Simulation summary

According to MACE-MPA-0+D3(BJ) (machine-learned potential), TiZr2HfSi4O16 (space group #115) has a bulk modulus B of 214 GPa.
At the EAM (force field) level, Pd3Au7 intermetallic (space group #12) shows a bulk modulus B of 174 GPa.
According to SevenNet-l3i5 (machine-learned potential), strontium palladium fluoride (SrPdF6) (space group #166) has a bulk modulus B of 50 GPa.
According to PET-OMAD-S (machine-learned potential), Sr3Ca3V4O14 (space group Cmmm) has a bulk modulus B of 165 GPa.
At the MACE-MPA-0 (machine-learned potential) level, Ni4Pt2Pd2SiGe3 (space group #6) shows a bulk modulus B of 162 GPa.
According to PET-OMat-S (machine-learned potential), Zr4Sn4Fe2CoNi (space group P4) has a bulk modulus B of 112 GPa.
According to GGA-PBEsol, Mo4Cr3 (space group I4/mmm) has a bulk modulus B of 274 GPa.
According to PET-OMAD-S (machine-learned potential), Mg2Sb3As (space group #8) has a bulk modulus B of 44 GPa.
According to r²SCAN, Al3InP3As (space group #6) has a bulk modulus B of 81 GPa.
At the GGA-PBEsol level, La2Au6Al (space group P-3m1) shows a bulk modulus B of 107 GPa.
At the PET-OMAD-S (machine-learned potential) level, titanium vanadium nitride (Ti5V3N2) (space group #139) shows a bulk modulus B of 189 GPa.
At the SevenNet-0 (machine-learned potential) level, Bi2Sb4O8BrCl (space group #139) shows a bulk modulus B of 59 GPa.
At the PET-OMat-S (machine-learned potential) level, yttrium platinum germanide (YPt2Ge) (space group #194) shows a bulk modulus B of 136 GPa.
At the r²SCAN level, HfTiZr4Ga4 intermetallic (space group #83) shows a bulk modulus B of 121 GPa.
According to PET-OMat-S (machine-learned potential), CrFe5Al4 intermetallic (space group #123) has a bulk modulus B of 179 GPa.
At the GGA-PBEsol level, strontium calcium indium arsenide (Sr2CaIn2As4) (space group #12) shows a bulk modulus B of 44 GPa.
According to SevenNet-0 (machine-learned potential), Zr2Sr2Sb2OF2 (space group #139) has a bulk modulus B of 75 GPa.
According to GGA-PBEsol, zirconium titanium molybdenum nitride (Zr2Ti4MoN7) (space group #12) has a bulk modulus B of 287 GPa.
At the GGA-PBEsol level, SrCaTe4 (space group P4/nbm) shows a bulk modulus B of 39 GPa.
According to LDA, Cd2BiSbO6 (space group R3) has a bulk modulus B of 124 GPa.
At the Stillinger-Weber (force field) level, Hg3Zn3S4Te2 (space group Cm) shows a bulk modulus B of 73 GPa.
At the PET-MAD-S 1.6 (machine-learned potential) level, Ti2Pd2In intermetallic (space group #127) shows a bulk modulus B of 135 GPa.
According to GGA-PBEsol, CaMgN12 (space group F222) has a bulk modulus B of 57 GPa.
According to MACE-MPA-0 (machine-learned potential), Al2AsSb (space group #6) has a bulk modulus B of 61 GPa.
At the SevenNet-0 (machine-learned potential) level, TaTiCo5Ru (space group Pmm2) shows a bulk modulus B of 182 GPa.
According to MACE-MPA-0 (machine-learned potential), EuCuGa2 intermetallic (space group #63) has a bulk modulus B of 54 GPa.
At the SevenNet-l3i5 (machine-learned potential) level, Zn7S2Te5 (space group R3m) shows a bulk modulus B of 49 GPa.
At the SevenNet-0 (machine-learned potential) level, Fe6BGe2 (space group #189) shows a bulk modulus B of 166 GPa.
According to SevenNet-l3i5 (machine-learned potential), AgCu intermetallic (space group #123) has a bulk modulus B of 107 GPa.
According to PET-OMat-S (machine-learned potential), lithium silver mercury bromide (LiAgHgBr4) (space group #82) has a bulk modulus B of 10 GPa.
According to SevenNet-0 (machine-learned potential), Ca4Mg4SiGe3 (space group I4mm) has a bulk modulus B of 48 GPa.
According to SG4, Rb4TeSSe4 (space group #8) has a bulk modulus B of 14 GPa.